Calculated properties

Calculations on intermetallic Rh3PtAl4 in No. 47 (under 1.5 GPa pressure) with DFT-HSE06 yield a volume of 13.3 Å³/atom. Calculations on CuGa4AlTe8 in P-42m with DFT-HSE06 yield a volume of 30.5 Å³/atom. Calculations on In2AlPSb2 in Cm with DFT-PBEsol yield a volume of 29.3 Å³/atom. Calculations on Hg3Cd3Se5Te in No. 156 with DFT (LDA) yield a volume of 28.8 Å³/atom. With HSE03, we obtain for intermetallic Ru2PtAl3 in No. 65 (under 1.5 GPa pressure) a volume of 13.3 Å³/atom. With DFT-r2SCAN, we obtain for BaRuP in P4/nmm a volume of 27.4 Å³/atom. Calculations on intermetallic Ag3PdNi in No. 10 (under 4 GPa pressure) with MACE-MPA-0 (machine-learned potential) yield a volume of 15.6 Å³/atom. With GFN1-xTB (tight binding), we obtain for Ge5C3 in No. 8 (biaxial ε∥ = -1%, (001) plane) a volume of 15.4 Å³/atom.